Q: What does r²SCAN give for CsAu2Sn2 (P-3m1)?
A: The enthalpy of formation is -0.21 eV/atom.

Q: What does r²SCAN give for rock-salt AgBr (Fm-3m)?
A: The enthalpy of formation is -0.46 eV/atom.
Experimentally, AgBr (Fm-3m) has a formation enthalpy of -100.4 kJ/mol (bromargyrite, 298 K).

Task: estimate the r²SCAN result for VNiPt6 (Pm).
Answer: enthalpy of formation -0.26 eV/atom

Q: What does r2SCAN+rVV10 give for tetragonal ScPSe (P4/nmm, #129)?
A: The enthalpy of formation is -1.42 eV/atom.

Q: What does r2SCAN+rVV10 give for trigonal Cs3Rh2I9 (P-3m1, #164)?
A: The enthalpy of formation is -0.91 eV/atom.

Q: What does r²SCAN give for La3BiO4Se3 (Amm2)?
A: The enthalpy of formation is -2.56 eV/atom.

Task: estimate the r²SCAN result for orthorhombic Rb2LiAsO4 (Cmc21, #36).
Answer: enthalpy of formation -1.94 eV/atom

Q: What does r²SCAN give for Ba2OsH6 (Fm-3m)?
A: The enthalpy of formation is -0.65 eV/atom.